Calculated properties

Q: What does DFT (PBE) give for a (10-10)-cut slab of NNb (~8 Å thick, outermost Nb replaced by Hf)?
A: The work function is 3.86 eV.